DFT results

interface between a-ScO₁.₀₉N₀.₂₇ and SiGe | dielectric-dependent PBE0 (remark: a learned potential made the glass; this method failed its lab check) | calculated electronic band gap of the insulating layer: 4.259 eV
amorphous Sn2Ta2O9 on GaN | dielectric-dependent PBE0 (remark: a learned potential made the glass) | calculated electronic band gap of the insulating layer: 4.575 eV
interface between a-Hf₀.₈Mg₀.₂O₁.₈ and 4H-SiC | dielectric-dependent PBE0 (remark: a learned potential made the glass) | calculated electronic band gap of the insulating layer: 6.188 eV
interface between a-Nb₀.₈Y₀.₂O₂.₃ and 1L-WSe₂ | dielectric-dependent PBE0 (remark: a learned potential made the glass; this method failed its lab check) | calculated electronic band gap of the insulating layer: 5.303 eV
interface between a-La₀.₉Tm₀.₁O₁.₅ and AlGaAs₂ | dielectric-dependent PBE0 (remark: a learned potential made the glass; this method failed its lab check; 4f levels left out) | calculated electronic band gap of the insulating layer: 5.081 eV
amorphous Ta0.7Si0.3O1.71N0.43 on 4H-SiC | dielectric-dependent PBE0 (remark: a learned potential made the glass) | calculated electronic band gap of the insulating layer: 4.882 eV
interface between a-Mg₀.₇Ta₀.₃O₁.₄₅ and GaN | dielectric-dependent PBE0 (remark: a learned potential made the glass) | calculated electronic band gap of the insulating layer: 6.243 eV
interface between a-Sn₀.₈Zr₀.₂O₂ and 1L-MoSe₂ | dielectric-dependent PBE0 (remark: a learned potential made the glass; this method failed its lab check) | calculated electronic band gap of the insulating layer: 3.490 eV